compound, system, method, remark, result
isolated system of one neutral sodium atom and one neutral platinum atom, "lowest electronic state found, classical scattering by the repulsive part of the potential, by centre-of-mass energy", scalar-relativistic ωB97M-V, not checked against measurements, transport cross section at 100 eV 3.65 Å²; transport cross section at 300 eV 2.23 Å²; transport cross section at 1000 eV 1.15 Å²; transport cross section at 3000 eV 0.575 Å²
isolated system of one neutral vanadium atom and one neutral thallium atom, "lowest electronic state found, classical scattering by the repulsive part of the potential, by centre-of-mass energy", scalar-relativistic r2SCAN, not checked against measurements, transport cross section at 100 eV 4.80 Å²; transport cross section at 300 eV 2.95 Å²; transport cross section at 1000 eV 1.62 Å²; transport cross section at 3000 eV 0.874 Å²
isolated system of one neutral iron atom and one neutral gold atom, "lowest electronic state found, classical scattering by the repulsive part of the potential, by centre-of-mass energy", scalar-relativistic ωB97M-V, not checked against measurements, transport cross section at 100 eV 4.41 Å²; transport cross section at 300 eV 2.79 Å²; transport cross section at 1000 eV 1.60 Å²; transport cross section at 3000 eV 0.893 Å²
isolated system of one neutral phosphorus atom and one neutral gold atom, "lowest electronic state found, classical scattering by the repulsive part of the potential, by centre-of-mass energy", scalar-relativistic CCSD(T), not checked against measurements, transport cross section at 100 eV 4.04 Å²; transport cross section at 300 eV 2.57 Å²; transport cross section at 1000 eV 1.38 Å²
isolated system of one neutral cadmium atom and one neutral rhenium atom, "lowest electronic state found, classical scattering by the repulsive part of the potential, by centre-of-mass energy", scalar-relativistic MP2, "not checked against measurements; less sure, as one determinant describes the pair poorly", transport cross section at 100 eV 5.45 Å²
isolated system of one neutral zinc atom and one neutral tungsten atom, "lowest electronic state found, classical scattering by the repulsive part of the potential, by centre-of-mass energy", scalar-relativistic ωB97M-V, not checked against measurements, transport cross section at 100 eV 4.40 Å²; transport cross section at 300 eV 2.80 Å²; transport cross section at 1000 eV 1.61 Å²; transport cross section at 3000 eV 0.910 Å²
isolated system of one neutral rhenium atom and one neutral mercury atom, "lowest electronic state found, classical scattering by the repulsive part of the potential, by centre-of-mass energy", scalar-relativistic CCSD(T), "not checked against measurements; less sure, as one determinant describes the pair poorly", transport cross section at 100 eV 5.85 Å²; transport cross section at 300 eV 3.81 Å²
an isolated pair of neutral Be and Lu atoms, "lowest electronic state found, classical scattering by the repulsive part of the potential, by centre-of-mass energy", scalar-relativistic Hartree-Fock, not checked against measurements, transport cross section at 100 eV 2.44 Å²; transport cross section at 300 eV 1.32 Å²; transport cross section at 1000 eV 0.605 Å²; transport cross section at 3000 eV 0.266 Å²
isolated system of one neutral tellurium atom and one neutral lanthanum atom, "lowest electronic state found, classical scattering by the repulsive part of the potential, by centre-of-mass energy", scalar-relativistic PBE0, not checked against measurements, transport cross section at 100 eV 6.41 Å²; transport cross section at 300 eV 3.95 Å²; transport cross section at 1000 eV 2.16 Å²; transport cross section at 3000 eV 1.14 Å²
isolated system of one neutral indium atom and one neutral lanthanum atom, "lowest electronic state found, classical scattering by the repulsive part of the potential, by centre-of-mass energy", scalar-relativistic LDA, not checked against measurements, transport cross section at 100 eV 5.77 Å²; transport cross section at 300 eV 3.63 Å²; transport cross section at 1000 eV 2.07 Å²; transport cross section at 3000 eV 1.11 Å²
isolated system of one neutral rhodium atom and one neutral palladium atom, "lowest electronic state found, classical scattering by the repulsive part of the potential, by centre-of-mass energy", scalar-relativistic r2SCAN, not checked against measurements, transport cross section at 100 eV 4.74 Å²; transport cross section at 300 eV 3.10 Å²; transport cross section at 1000 eV 1.82 Å²; transport cross section at 3000 eV 1.00 Å²
an isolated pair of neutral Se and Te atoms, "lowest electronic state found, classical scattering by the repulsive part of the potential, by centre-of-mass energy", scalar-relativistic Hartree-Fock, not checked against measurements, transport cross section at 100 eV 5.11 Å²; transport cross section at 300 eV 3.17 Å²; transport cross section at 1000 eV 1.76 Å²; transport cross section at 3000 eV 0.917 Å²
an isolated pair of neutral B and Tc atoms, "lowest electronic state found, classical scattering by the repulsive part of the potential, by centre-of-mass energy", scalar-relativistic ωB97M-V, not checked against measurements, transport cross section at 100 eV 2.31 Å²; transport cross section at 300 eV 1.33 Å²; transport cross section at 1000 eV 0.610 Å²; transport cross section at 3000 eV 0.263 Å²
isolated system of one neutral arsenic atom and one neutral osmium atom, "lowest electronic state found, classical scattering by the repulsive part of the potential, by centre-of-mass energy", scalar-relativistic r2SCAN, not checked against measurements, transport cross section at 100 eV 4.66 Å²; transport cross section at 300 eV 3.04 Å²; transport cross section at 1000 eV 1.72 Å²; transport cross section at 3000 eV 0.967 Å²
an isolated pair of neutral Al and Br atoms, "lowest electronic state found, classical scattering by the repulsive part of the potential, by centre-of-mass energy", scalar-relativistic PBE0, not checked against measurements, transport cross section at 100 eV 3.51 Å²; transport cross section at 300 eV 1.96 Å²; transport cross section at 1000 eV 0.976 Å²; transport cross section at 3000 eV 0.446 Å²
isolated system of one neutral palladium atom and one neutral tungsten atom, "lowest electronic state found, classical scattering by the repulsive part of the potential, by centre-of-mass energy", scalar-relativistic MP2, not checked against measurements, transport cross section at 100 eV 4.86 Å²; transport cross section at 300 eV 3.29 Å²; transport cross section at 1000 eV 1.97 Å²; transport cross section at 3000 eV 1.12 Å²
isolated system of one neutral manganese atom and one neutral palladium atom, "lowest electronic state found, classical scattering by the repulsive part of the potential, by centre-of-mass energy", scalar-relativistic ωB97M-V, not checked against measurements, transport cross section at 100 eV 3.87 Å²; transport cross section at 300 eV 2.44 Å²; transport cross section at 1000 eV 1.38 Å²; transport cross section at 3000 eV 0.735 Å²
isolated system of one neutral cesium atom and one neutral tungsten atom, "lowest electronic state found, classical scattering by the repulsive part of the potential, by centre-of-mass energy", scalar-relativistic PBE0, not checked against measurements, transport cross section at 100 eV 5.92 Å²; transport cross section at 300 eV 3.81 Å²; transport cross section at 1000 eV 2.17 Å²; transport cross section at 3000 eV 1.22 Å²
isolated system of one neutral beryllium atom and one neutral zinc atom, "lowest electronic state found, classical scattering by the repulsive part of the potential, by centre-of-mass energy", scalar-relativistic ωB97M-V, not checked against measurements, transport cross section at 100 eV 1.80 Å²; transport cross section at 300 eV 0.950 Å²; transport cross section at 1000 eV 0.397 Å²; transport cross section at 3000 eV 0.156 Å²
isolated system of one neutral sulfur atom and one neutral thallium atom, "lowest electronic state found, classical scattering by the repulsive part of the potential, by centre-of-mass energy", scalar-relativistic Hartree-Fock, not checked against measurements, transport cross section at 100 eV 4.41 Å²; transport cross section at 300 eV 2.71 Å²; transport cross section at 1000 eV 1.47 Å²; transport cross section at 3000 eV 0.745 Å²
isolated system of one neutral sulfur atom and one neutral iodine atom, "lowest electronic state found, classical scattering by the repulsive part of the potential, by centre-of-mass energy", scalar-relativistic r2SCAN, not checked against measurements, transport cross section at 100 eV 4.60 Å²; transport cross section at 300 eV 2.71 Å²; transport cross section at 1000 eV 1.36 Å²; transport cross section at 3000 eV 0.650 Å²
an isolated pair of neutral Sb and Te atoms, "lowest electronic state found, classical scattering by the repulsive part of the potential, by centre-of-mass energy", scalar-relativistic Hartree-Fock, not checked against measurements, transport cross section at 100 eV 5.90 Å²; transport cross section at 300 eV 3.77 Å²; transport cross section at 1000 eV 2.15 Å²; transport cross section at 3000 eV 1.14 Å²
isolated system of one neutral vanadium atom and one neutral bromine atom, "lowest electronic state found, classical scattering by the repulsive part of the potential, by centre-of-mass energy", scalar-relativistic PBE0, not checked against measurements, transport cross section at 100 eV 3.96 Å²; transport cross section at 300 eV 2.41 Å²; transport cross section at 1000 eV 1.22 Å²; transport cross section at 3000 eV 0.603 Å²
an isolated pair of neutral Mn and As atoms, "lowest electronic state found, classical scattering by the repulsive part of the potential, by centre-of-mass energy", scalar-relativistic LDA, not checked against measurements, transport cross section at 100 eV 3.64 Å²; transport cross section at 300 eV 2.28 Å²; transport cross section at 1000 eV 1.18 Å²; transport cross section at 3000 eV 0.596 Å²
an isolated pair of neutral Rh and Pt atoms, "lowest electronic state found, classical scattering by the repulsive part of the potential, by centre-of-mass energy", scalar-relativistic MP2, not checked against measurements, transport cross section at 100 eV 5.06 Å²
isolated system of one neutral helium atom and one neutral chromium atom, "lowest electronic state found, classical scattering by the repulsive part of the potential, by centre-of-mass energy", scalar-relativistic MP2, not checked against measurements, transport cross section at 100 eV 1.22 Å²; transport cross section at 300 eV 0.568 Å²; transport cross section at 1000 eV 0.219 Å²; transport cross section at 3000 eV 0.0721 Å²
isolated system of one neutral niobium atom and one neutral osmium atom, "lowest electronic state found, classical scattering by the repulsive part of the potential, by centre-of-mass energy", scalar-relativistic CCSD(T), "not checked against measurements; less sure, as one determinant describes the pair poorly", transport cross section at 100 eV 4.69 Å²; transport cross section at 300 eV 3.23 Å²; transport cross section at 1000 eV 1.93 Å²; transport cross section at 3000 eV 1.08 Å²
isolated system of one neutral magnesium atom and one neutral bismuth atom, "lowest electronic state found, classical scattering by the repulsive part of the potential, by centre-of-mass energy", scalar-relativistic MP2, not checked against measurements, transport cross section at 100 eV 4.16 Å²; transport cross section at 300 eV 2.53 Å²; transport cross section at 1000 eV 1.30 Å²; transport cross section at 3000 eV 0.645 Å²
an isolated pair of neutral Cl and Sb atoms, "lowest electronic state found, classical scattering by the repulsive part of the potential, by centre-of-mass energy", scalar-relativistic PBE0, not checked against measurements, transport cross section at 100 eV 4.48 Å²; transport cross section at 300 eV 2.65 Å²; transport cross section at 1000 eV 1.36 Å²; transport cross section at 3000 eV 0.660 Å²
an isolated pair of neutral Ne and Fe atoms, "lowest electronic state found, classical scattering by the repulsive part of the potential, by centre-of-mass energy", scalar-relativistic r2SCAN, not checked against measurements, transport cross section at 100 eV 2.54 Å²; transport cross section at 300 eV 1.39 Å²; transport cross section at 1000 eV 0.660 Å²; transport cross section at 3000 eV 0.302 Å²
isolated system of one neutral rhodium atom and one neutral cadmium atom, "lowest electronic state found, classical scattering by the repulsive part of the potential, by centre-of-mass energy", scalar-relativistic r2SCAN, not checked against measurements, transport cross section at 100 eV 5.15 Å²; transport cross section at 300 eV 3.29 Å²; transport cross section at 1000 eV 1.86 Å²; transport cross section at 3000 eV 1.03 Å²
an isolated pair of neutral C and Kr atoms, "lowest electronic state found, classical scattering by the repulsive part of the potential, by centre-of-mass energy", scalar-relativistic Hartree-Fock, not checked against measurements, transport cross section at 100 eV 2.62 Å²; transport cross section at 300 eV 1.44 Å²; transport cross section at 1000 eV 0.634 Å²; transport cross section at 3000 eV 0.268 Å²